Simulation summary

With RPBE, we obtain for interstitial carbon at an asymmetric 22° grain boundary in hexagonal close-packed ruthenium, boundary planes (10 -9 -1 7)/(5 -11 6 7) (MLFF-screened site, rank 74 out of 101 counting from the most stable, areal solute concentration 0.84 atoms/nm²) (remark: not checked against measurements) a segregation energy from its most stable site in bulk Ru (negative if bound) of -0.27 eV.